Formula	Space group	Functional	Remark	ω_max(Γ) [cm-1]
VPtSSe₃	Pm, No. 6	rVV10	without LO-TO splitting	402